Simulation summary

At the r2SCAN+rVV10 level, HI/α-Al2O3(0001) (clean surface) (intact molecule, surface coverage 0.73 nm^-2) (remark: at best metastable, as a reacted form is lower in r2SCAN+rVV10) shows a shortest bond from adsorbate I to surface Al of 2.81 Å and a largest change in I-H bond length on adsorption of 0.006 Å.
According to PBEsol, Al→Ru substitution (Al in place of Ru) at the Σ3 (112)[1-10] symmetric tilt GB in CsCl-structure RuAl (interface area per antisite atom A = 0.87 nm²) (remark: not checked against measurements) has a segregation energy from a substitutional site in bulk RuAl (negative if bound) (most stable site) of -0.69 eV.
At the HSE06 (partly with r2SCAN force constants) + T-matrix level, P on Al's site in wurtzite AlN (space group P63mc) (neutral) (remark: not checked against measurements) shows a resonant phonon-scattering frequency of 4.1 THz.
According to r2SCAN-D4//ωB97X-D3(BJ), the gas-phase dissociation Si(nPr)F3 → Si(nPr)F2 + F (remark: not checked against measurements) has a bond dissociation energy at 0 K of 6.89 eV.
According to r2SCAN-D4//PBE0-D3(BJ), gaseous MoBr4 (p = 10 Pa, p(N2) = 100 Pa) (remark: not checked against measurements; a ground state's spin is unsure) has a log10 of the equilibrium fraction of formula units that are monomers (100 °C) of 0.0, a log10 of the equilibrium fraction of formula units that are monomers (200 °C) of 0.0, a log10 of the equilibrium fraction of formula units that are monomers (300 °C) of 0.0 and a log10 of the equilibrium fraction of formula units that are monomers (400 °C) of 0.0.
At the r²SCAN level, a native carbon interstitial complexed with a phosphorus dopant on a carbon site (C_i–P_C) in 4H-SiC (4H polytype, charge -1, C1 symmetry, local vibrational mode: the 2nd highest of 2) shows a share of the mode's kinetic energy (on a C 1.47 Å from the defect's C) of 0.39, a share of the mode's kinetic energy (on the defect's C) of 0.30, a share of the mode's kinetic energy (on a Si 1.70 Å from the defect's C) of 0.09, a share of the mode's kinetic energy (on a nearby C) of 0.08 and an angle of the motion from the c axis (for the defect's C) of 51 degrees.
At the harmonic transition-state theory on RPBE//rev-vdW-DF2 level, Ti(C6H6)* → Ti* + C6H6* on the Al-terminated (110) surface of Al3Ti (remark: the saddle has no imaginary mode on a rigid slab) shows a log10 of the forward rate constant in s⁻¹ (200 °C) of -7.9, a log10 of the forward rate constant in s⁻¹ (300 °C) of -4.1, a log10 of the forward rate constant in s⁻¹ (400 °C) of -1.4 and a log10 of the backward rate constant in s⁻¹ (300 °C, per site at unit coverages) of 9.1.
At the RPBE on r2SCAN geometries level, aluminum diffusion via vacancies in Ir (space group Fm-3m) (substitutional on the Ir site, paired with V_Ir) (remark: not checked against measurements) shows a migration barrier (in all three dimensions) of 2.22 eV, a top of the highest hop in which the guest moves (above the lowest guest-vacancy pair) of 0.66 eV and a solute-vacancy binding energy (positive if they attract) of -0.06 eV.
According to PBEsol, silicon-doped tetragonal-phase Hf0.5Zr0.5O2 (P42/nmc), doping level 6.25% of cation sites (in-plane cell vectors of the polar phase's (001) plane scaled by 0% biaxial strain, own orientation of lowest energy, one special quasi-random Hf15Zr15Si2O64 cell) (remark: not checked against measurements; the tetragonal cell is distorted, and is tetragonal only on average) has a shortest edge of the pseudocubic cell of 5.018 Å, a middle edge of the pseudocubic cell of 5.040 Å and a longest edge of the pseudocubic cell of 5.283 Å.
At the scalar-relativistic Hartree-Fock level, an isolated system of one neutral nitrogen atom and one neutral scandium atom (most stable electronic state found, E = 0 for the dissociated atoms) (remark: not checked against measurements) shows an interaction energy (0.35 Å apart) of 948.9 eV, an interaction energy (0.4 Å apart) of 689.9 eV, an interaction energy (0.45 Å apart) of 517.1 eV, an interaction energy (0.6 Å apart) of 219.8 eV, an interaction energy (0.7 Å apart) of 122.6 eV and an interaction energy (0.8 Å apart) of 68.43 eV.
At the B2GP-PLYP-D3(BJ)//ωB97X-D3(BJ) level, the gas-phase dissociation SiCl(OMe)3 → SiCl(OMe)2 + OCH3 (remark: not checked against measurements) shows a bond dissociation energy at 0 K of 5.23 eV.
At the r2SCAN ΔSCF level, a silicon vacancy complexed with antisite oxygen on the nitrogen sublattice (V_Si–O_N) in sinoite (Si2N2O) (charge -3, atom: O with 2 Si at 1.60 Å, part of the defect) (remark: such values missed their lab check) shows a core-level O 1s binding-energy shift (relative to the perfect crystal) of -1.93 eV, an initial-state part of the O 1s shift (relative to the perfect crystal) of -2.11 eV and a final-state (screening) part of the O 1s shift (relative to the perfect crystal) of 0.18 eV.
At the LAK on r2SCAN geometries level, an In atom (bonded to 7 O at 2.19 to 2.42 Å) in amorphous form of In2O3 (defect-free quenched configuration #4) (remark: such values missed their lab check, which had only other elements; a learned potential made the glass; the sign means little, as η is near 1) shows a quadrupole coupling C_Q of ¹¹⁵In of 146 MHz.
At the r²SCAN level, the (10-12)[1-210] symmetric tilt grain boundary in AlB2-type TiB2 (remark: not checked against measurements) shows a work of separation of 4.14 J/m².
According to rev-vdW-DF2, CH3CH2CH2CH/TiN(100) with mixed N/Ti termination has a net Bader charge on the adsorbate of -0.13 e, a work function change on adsorption (one adsorbate per 1.07 nm²) of -0.20 eV and a highest harmonic wavenumber of the adsorbate of 3009 cm-1.
According to HSE06 ΔSCF on r2SCAN+rVV10 geometries, a surface Hf atom (bonded to 6 O, and to F of the adsorbate; 1.1 Å below the adsorbate-free surface's top heavy atom; one of 2 alike) beside intact adsorbed MoF6 on pristine monoclinic HfO2(-111) (coverage = 0.76/nm2) (remark: its lab check passed, but had no case like this; at best metastable, as a reacted form is lower; less sure for a transition metal in a compound) has a core-level Hf 4f7/2 binding-energy shift (relative to the substrate's own line) of 0.29 eV.
At the PBE0-D3(BJ)//ωB97X-D3(BJ) level, the reaction BH3(CO)(g) + e⁻ → BH2(CO)⁻(g) + H(g) (remark: not checked against measurements) shows a thermochemical threshold energy at 0 K of 2.08 eV.
At the transition-state theory on optB88-vdW//r2SCAN+rVV10 level, the reaction MoCl5 → MoCl5* (between the inhibitors) at a full inhibitor layer of acetic acid (bound by AcOH → C2H3O2* + ½ H2; 6.8 per nm²), less one molecule per cell, on pristine Co(0001) (1.47 nm² supercell, gas pressure 10 Pa) (remark: not checked against measurements; from a constrained structure, not a true saddle; the adsorbed precursor is ionized, so this holds only at about one per cell; the inhibitors move aside, over an unknown barrier; the top may be a constrained point on the way into the layer; with estimated vibrations) shows a Arrhenius activation energy of the reaction from the adsorbed state (400 °C) of 0.24 eV, a log10 of the rate constant of the reaction from the adsorbed state in s⁻¹ (400 °C) of 10.4 and a log10 of the forward rate per site in s⁻¹, ignoring the reverse reaction (400 °C) of 4.1.
At the RPBE//rev-vdW-DF2 level, CH2C(ads) → CHC(ads) + H(ads) on CoSi2(110) with mixed Co/Si termination (remark: not checked against measurements) shows a reaction energy (each species adsorbed separately) of 0.53 eV.
At the LC-ωPBE-D3(BJ)/SMD//B3LYP-D4 level, the aqueous oxidation of the Si-Si bond of Si(SiH3)2(OH)-SiH3 (a cluster model of silicon) by peracetic acid (3 further explicit waters, etchant at 1 mol/L, multistep oxidation) (remark: this method missed its lab check; the change with temperature is unreliable) shows a log10 of the Eyring rate per bond in s⁻¹ (80 °C, 1 mol/L of etchant) of -4.3.
According to RPBE, Mo (space group Im-3m) (stretched equally in all directions within (110), thickness unconstrained) has a mean in-plane true stress (at 0.8% biaxial strain) of 3.15 GPa, a mean in-plane true stress (at 2% biaxial strain) of 7.44 GPa, a mean in-plane true stress (at 4% biaxial strain) of 13.3 GPa, a mean in-plane true stress (at 6% biaxial strain) of 17.7 GPa, a mean in-plane true stress (at 8% biaxial strain) of 20.5 GPa and a mean in-plane true stress (at 9% biaxial strain) of 21.2 GPa.
At the ωB97X-D3(BJ) level, gaseous Ti(NHMe)(OMe)3⁺ (doublet, cation of: trimethoxo(methylamido)titanium) shows a Ti-N distance of 2.113 Å, a Ti-O distance (center to ligand) of 1.742 Å, a smallest N-Ti-O angle of 103 degrees, a largest N-Ti-O angle of 105 degrees, a smallest O-Ti-O angle of 114 degrees and a largest O-Ti-O angle of 115 degrees.
At the rev-vdW-DF2 level, the dissociation of adsorbed CCC to adsorbed C2 and C on the Si termination of IrSi(011) (cell with b < a < c) shows a C-C distance in the transition state (breaking bond) of 2.20 Å, a magnitude of the transition state's imaginary frequency (rigid slab) of 404 cm-1, a net Bader charge on the adsorbate in the transition state of -1.29 e and a zero-point correction to the forward barrier of -0.06 eV.
According to r2SCAN+rVV10, a short-circuited SrRuO3/BaTiO3/SrRuO3 (001) capacitor with a tetragonal P4mm film and SrO-terminated electrodes (17 cation planes thick, ending in TiO2, cubic perovskite SrRuO3 strained to fit the film, abrupt single-domain model, with Al in place of all the outermost cations at its top interface, polarized toward the top interface, at the interface that the polarization points toward) (remark: not checked against measurements) has an areal density of contacts from the film's Al to the electrode's Sr of 25.4 per nm², a shortest length of contacts from the film's Al to the electrode's Sr of 3.29 Å, a mean length of contacts from the film's Al to the electrode's Sr of 3.29 Å, an areal density of contacts from the film's Ba to the electrode's Sr of 6.4 per nm², a shortest length of contacts from the film's Ba to the electrode's Sr of 3.57 Å and a mean length of contacts from the film's Ba to the electrode's Sr of 3.57 Å.